CF2 bound to hydroxylated monoclinic HfO2(-111), areal OH densities: terminal 2.3/nm², bridging 2.3/nm², not dissociated, surface concentration 0.76E14 cm-2 / r2SCAN+rVV10 (remark: at best metastable, as a reacted form is lower in r2SCAN+rVV10; a bond of the surface opens) / shortest F-Hf bond length between adsorbate and surface: 2.61 Å / shortest C-Hf bond length between adsorbate and surface: 2.35 Å / shortest C-O bond length between adsorbate and surface: 1.39 Å / largest change in C–F bond distance upon adsorption: 0.128 Å